Calculated properties

| formula | case | theory | remark | Rice-Wang ΔW_sep per solute, most favorable free-surface site on either side of the fracture (< 0 embrittling) [eV] | work of separation with solute minus that without, per area (solute at the most stable site of either fracture surface) [J m-2] |
|---|---|---|---|---|---|
| Au at the Σ5 (310)[001] symmetric tilt grain boundary in bcc Mo | one solute atom per 0.78 nm² | r²SCAN | only its sign was checked against measurements | -1.54 | -0.31 |